Calculated properties

1. trigonal Fr3Ag2F9 (P-3m1, No. 164): r2SCAN shifted to the HSE06 gap threshold energy for direct absorption of 1 per micrometer 2.92 eV, calculated absorption onset relative to the band gap 0.01 eV, threshold energy for direct absorption of 10 per micrometer 2.92 eV, direct-transition absorption coefficient α(589 nm) 0.00 per μm, η_max of an ideal 0.5 μm thick solar cell (direct transitions only) 5.6 %
2. rhombohedral CaFe2Ti2(PO4)6 (R3, No. 146): r2SCAN+U calculated band-gap energy 0.49 eV
3. monoclinic Mg2PdGa (P2_1/m, No. 11): r2SCAN meta-GGA worst-axis resistivity scaling figure of merit ρ0 × λ 19.0 ×10⁻¹⁶ Ω m²
4. hexagonal Sb5O7I (P-62c, No. 190): r2SCAN+rVV10 effective mass of electrons 0.71 m_0